Calculated properties

According to DFT (PBE), LiNiO₂ (P4/mmm) has a volume of 8.0 Å³ per atom.